First-principles data

[r²SCAN] lanthanum aluminate (C2/c), (001) face, film 11.3 angstroms in thickness: CBM depth below vacuum = 1.14 eV
[HISS] Tl2HgSe2 (Pbam), (010) surface, 22.8 Å film: CBM depth below vacuum = 4.38 eV
[DFT-LDA] wurtsalt ZnZrN2, (11-20) face, film 4.9 angstroms in thickness: CBM depth below vacuum = 2.88 eV
[GGA-PBEsol] CdZn4O5 (I-4), (100) surface, 14.7 Å film: CBM depth below vacuum = 5.31 eV
[rev-vdW-DF2] AgAs2 (P21/c), (001) face, film 11.6 angstroms in thickness: CBM depth below vacuum = 4.67 eV
[HSE] La2YCu3O6 (C2/m), (110) face, film 7.2 angstroms in thickness: CBM depth below vacuum = 1.35 eV
[optB88-vdW] barium chromate (Cmcm), (001) face, film 4.0 angstroms in thickness: CBM depth below vacuum = 3.46 eV
[HISS] SrYAgSTe2 (Cmcm), (010) face, film 14.3 angstroms in thickness: CBM depth below vacuum = 2.16 eV